First-principles data

compound, case, method, remark, ⁷¹Ga quadrupole coupling C_Q (eQV_zz/h) [MHz], quadrupolar asymmetry parameter ηQ
non-crystalline InGaZnO4 formed by cooling at 270 kelvin per picosecond, "Ga atom (bonded to 4 O; 2.71 Å from the defect) at interstitial H (charge +1; as a hydroxyl; nearest metals Ga at 2.5 Å, Ga at 2.6 Å, Ga at 2.7 Å, In at 2.8 Å and Zn at 2.8 Å)", r2SCAN, such values missed their lab check; a learned potential made the glass, 19.6, 0.78